compound; system; method; remark; initial-state Ga 1s binding-energy shift (relative to its element's mean in the defect-free film) [eV]; initial-state Ga 1s binding-energy shift (relative to the same atom without the defect) [eV]
amorphous indium-gallium oxide (1:5 In:Ga); "Ga atom (bonded to 4 O; 3.75 Å from the defect) at an O vacancy with one H 2.9 Å away (charge -1; as H on metal; the missing O was bonded to 4 Ga; the metals nearest to the vacant site are Ga at 1.4 Å, Ga at 1.5 Å, Ga at 2.4 Å, Ga at 3.5 Å and Ga at 3.8 Å)"; r²SCAN; "not checked against measurements; a learned potential made the glass; metals trap two of the electrons, and in HSE06 such forms are almost never as stable as charge +1; without the cell's charged background, about 0.2 eV higher per unit of positive charge; with the core hole its sign may differ"; 0.02; -0.11
amorphous indium gallium zinc oxide with an atomic ratio of In:Ga:Zn = 2:3:1; "Ga atom (bonded to 5 O; 3.13 Å from the defect) at interstitial H (charge -1; as a hydroxyl; nearest metals Ga at 2.3 Å, Ga at 2.4 Å, In at 2.7 Å, In at 2.8 Å and In at 3.0 Å)"; r²SCAN; "not checked against measurements; a learned potential made the glass; metals trap two of the electrons, and in HSE06 such forms are almost never as stable as charge +1; includes a lasting rearrangement of the glass; without the cell's charged background, about 0.2 eV higher per unit of positive charge; with the core hole its sign may differ"; -0.09; 0.02